Task: estimate the r2SCAN+rVV10 result for SiH3(NEt2) adsorbed on Ru(0001), with a full layer of H in fcc hollows (undissociated, 0.99 molecules/nm²).
Answer: shortest Si_ads–Ru_surf bond distance 2.38 Å, shortest H_ads–Ru_surf bond distance 1.66 Å, largest change in Si-H bond length on adsorption 0.241 Å, largest change in Si-N bond length on adsorption 0.039 Å and largest change in C-N bond length on adsorption 0.016 Å